{"formula": "Zr3TiSeTe7", "sg": "P3m1", "case": "neutral Te vacancy (site 4 of 7), 36-atom cell", "xc": "r2SCAN+D3(BJ)-ATM", "density of states within about 0.4 eV of the Fermi energy [states/eV per atom]": 0.490}